DFT results

amorphous indium-gallium oxide (2:1 In:Ga), O atom (bonded to 3 Ga; to 1 In and 2 Ga without the defect; 3.23 Å from the defect) at interstitial H (charge +1; as a hydroxyl; nearest metals Ga at 2.3 Å, Ga at 2.5 Å, In at 2.7 Å, In at 3.1 Å and In at 3.3 Å) | HSE06 on r2SCAN geometries (remark: such values missed their lab check; a learned potential made the glass; includes a lasting rearrangement of the glass) | quadrupole coupling C_Q of ¹⁷O 5.72 MHz
W(CO)3⁻ formation through loss of neutral CO in DEA to gaseous W(CO)4 | r2SCAN-D4//ωB97X-D3(BJ) (remark: not checked against measurements) | thermochemical threshold energy at 0 K 0.22 eV